First-principles data

We ran HSE12s on a W dopant on a Sc site (W$_{\mathrm{Sc}}$) (site 1 of 2) in C-type Sc$_{2}$O$_{3}$ (sublattice concentration 1/16) and found that its calculated widest gap near the Fermi level is 3.232 eV, its calculated gap between filled and empty levels is 2.618 eV, its net spin moment of the cell is 3 μB and its largest spin moment on one atom is 1.724 μB. When undoped Sc2O3 (cubic, Ia-3) is measured, the band gap is 6.0 eV.
We ran GGA-PBEsol on GeScBiTe$_{4}$ (I$\bar{4}$m2) and found that its volume is 31 Å³ per atom.